transition-state theory on ωB97M-V//r2SCAN+rVV10 gives the reaction SiCl2(g) + H* → SiHCl2* (insertion in a surface bond) at a surface Si atom on strained Si(001)-2x1:H (−1.5% in-plane, negative for compression) (A = 2.29 nm² per surface cell) (remark: not checked against measurements) a log10 of the rate of crossing the barrier in s⁻¹ (from the gas at 1 Torr, per free site, 400 °C) of -1.1, a log10 of the rate of crossing the barrier in s⁻¹ (from the gas at 1 Torr, per free site, 600 °C) of -0.5, a log10 of the rate of crossing the barrier in s⁻¹ (from the gas at 1 Torr, per free site, 800 °C) of 0.0, a log10 of the rate of crossing the barrier in s⁻¹ (from the gas at 1 Torr, per free site, 1000 °C) of 0.3, a log10 of the rate constant of crossing the barrier in s⁻¹ (from the adsorbed state, 400 °C) of 6.8 and a log10 of the rate constant of crossing the barrier in s⁻¹ (from the adsorbed state, 600 °C) of 8.1. transition-state theory on HSE06-D3(BJ)//r2SCAN+rVV10 with a CCSD(T) cluster correction gives the etch step (*O)Si(OH)3 + H3PO4(g) → *OH + Si(OH)3(OPO(OH)2)(g) (H3PO4 breaking the last Si-O back bond; once the site has reacted with 1 H2O) on α-quartz SiO2(0001) surface with 9.7 geminal OH groups per nm² (simulation cell of 1.44 nm²) (remark: r2SCAN+rVV10 missed its lab check on barriers; a barrierless path may exist; a higher saddle may lie on the way; the products lie above the transition state) a log10 of the rate of crossing the barrier in s⁻¹ (from the gas at 1 Torr, per free site, 250 °C) of -6.8, a log10 of the rate of crossing the barrier in s⁻¹ (from the gas at 1 Torr, per free site, 600 °C) of -5.0, a log10 of the rate constant of crossing the barrier in s⁻¹ (from the adsorbed state, 25 °C) of -15.4, a log10 of the rate constant of crossing the barrier in s⁻¹ (from the adsorbed state, 250 °C) of -4.3 and a log10 of the rate constant of crossing the barrier in s⁻¹ (from the adsorbed state, 600 °C) of 1.7.